## monoclinic AuHgPbP2 in Cm, -1.2% [001] uniaxial strain
PBE results
average DOS within approximately ±0.2 eV of the Fermi level: 0.328 states/eV per atom

## orthorhombic TiNiSi4 in F222, at a pressure of 20 GPa
PBE results
average DOS within approximately ±0.2 eV of the Fermi level: 0.544 states/eV per atom

## orthorhombic ordered Hf0.5Ti0.5Si in Pmc21, (001) in-plane biaxial strain of +2%
LDA results
average DOS within approximately ±0.2 eV of the Fermi level: 0.295 states/eV per atom

## Pt2Cu3Al3 in P-6m2
LDA results
average DOS within approximately ±0.2 eV of the Fermi level: 0.445 states/eV per atom

## cubic LiAg2 in Fd-3m
PBE results
average DOS within approximately ±0.2 eV of the Fermi level: 0.325 states/eV per atom

## Ti3NiSi4 in Pm, -4.5% biaxial strain in the (100) plane, other dimensions held
PBEsol results
average DOS within approximately ±0.2 eV of the Fermi level: 0.424 states/eV per atom
strain energy: 67.61 meV atom⁻¹
direction-averaged in-plane stress σ_ip (positive for tension): -19.02 GPa

## trigonal Ti2NbMoN4 in P3m1
PW91 results
average DOS within approximately ±0.2 eV of the Fermi level: 0.649 states/eV per atom

## monoclinic ordered Sn0.5Si0.5Pb4 in Cm
PBE results
average DOS within approximately ±0.2 eV of the Fermi level: 0.236 states/eV per atom

## monoclinic CaZrCo4Si4 in C2/m, -1.5% [010] uniaxial strain
PBEsol results
remark: doubtful: the average over energy may be far from the value at the Fermi level itself, and can even change the other way
average DOS within approximately ±0.2 eV of the Fermi level: 0.544 states/eV per atom

## BaCaCr2O6 in P4/mmm, -2% biaxial strain in the (001) plane
PBEsol results
remark: not the ground state
average DOS within approximately ±0.2 eV of the Fermi level: 0.688 states/eV per atom
near-E_F spin polarization: 79.38 %
direction-averaged in-plane stress σ_ip (positive for tension): -4.377 GPa

## AlB3As4 in Imm2
GFN1-xTB (tight binding) results
remark: doubtful: it relaxed to a cell whose proportions differ from the given one's by over 8%
average DOS within approximately ±0.2 eV of the Fermi level: 0.193 states/eV per atom

## tetragonal AgInV2O6 in P4/mmm
PBE results
average DOS within approximately ±0.2 eV of the Fermi level: 0.363 states/eV per atom
near-E_F spin polarization: 0.30 %

## perovskite-type YRh3B in Pm-3m, +4.5% biaxial strain in the (110) plane
r2SCAN results
average DOS within approximately ±0.2 eV of the Fermi level: 0.707 states/eV per atom
strain energy: 55.65 meV atom⁻¹
direction-averaged in-plane stress σ_ip (positive for tension): 12.84 GPa

## trigonal CrMoN2 in P-3m1, (0001) in-plane biaxial strain of +1.2%
LDA results
remark: doubtful
average DOS within approximately ±0.2 eV of the Fermi level: 0.653 states/eV per atom
average Fermi velocity: 4.420 10⁵ m/s
strain energy: 5.886 meV atom⁻¹
direction-averaged in-plane stress σ_ip (positive for tension): 8.541 GPa

## tetragonal SnV2CGe2 in I-4m2, lattice fixed to that of SnSi2CGe2
PBE results
average DOS within approximately ±0.2 eV of the Fermi level: 0.831 states/eV per atom

## YHg in R-3m
PBEsol results
average DOS within approximately ±0.2 eV of the Fermi level: 0.867 states/eV per atom
average Fermi velocity: 4.993 10⁵ m/s
VRH shear modulus G: 23.58 GPa
VRH-averaged elastic modulus E: 62.74 GPa
energy relative to the CsCl-type phase: 169.2 meV atom⁻¹
ν_VRH: 0.330